Computed values

Formula, Case, Functional, Remark, "Adsorption energy of the intact molecule, negative when bound [eV]"
clean Ru(0001), "(tert-butylimido)tris(dimethylamido)tantalum adsorbed on a full inhibitor layer of (dimethylamino)trimethylsilane (bound by SiMe3(NMe2) → SiC5H14N* + ½ H2; 1.9 per nm²), surface cell area 1.57 nm²", rev-vdW-DF2//r2SCAN+rVV10, not checked against measurements, -0.66
amorphous HfO₂ with 6.7 OH per 100 Å² of surface, "ZrCl4 adsorbed on a full inhibitor layer of (dimethylamino)trimethylsilane (bound by SiMe3(NMe2) + H* → SiC3H9* + C2H7N; 2.5 per nm²), less one molecule per cell,, surface cell area 1.19 nm²", rev-vdW-DF2//r2SCAN+rVV10, not checked against measurements; one patch of a glass that a learned potential made, -1.80